{"formula": "C2H4As4", "sg": "Cc", "xc": "HSE06+D3(BJ)", "calculated electronic band gap [eV]": 2.1}
{"formula": "AlCd3Pd4", "sg": "#139", "xc": "PBEsol", "calculated electronic band gap [eV]": 0.0}
{"formula": "SnZrSe4", "case": "2D slab, +0.5% equibiaxial in-plane strain", "xc": "PBEsol", "calculated electronic band gap [eV]": 0.0}
{"formula": "PdPtFe6", "sg": "P-6m2", "xc": "PBEsol+DMFT", "calculated electronic band gap [eV]": 0.0}